Calculated properties

| Formula | Space group | Case | Method | Remark | A(¹¹B) principal value (smallest in magnitude) [MHz] | Boron-11 HFC principal value (second largest in magnitude) [MHz] | ¹¹B hyperfine tensor eigenvalue of largest magnitude [MHz] | Core-polarization contribution to the ¹¹B isotropic hyperfine coupling constant [MHz] |
|---|---|---|---|---|---|---|---|---|
| h-boron nitride | P63/mmc | (Si_{B}–v_{N}) defect complex, at the measured lattice, charge -1, spin 1/2, about C2 symmetry, nucleus: B with 3 N at 1.45 to 1.48 Å, 3.58 Å from the atom with the most spin | HSE06 | in a test radical the isotropic part was over 25% off the all-electron value | 0.52 | -0.96 | 3.29 | -2.06 |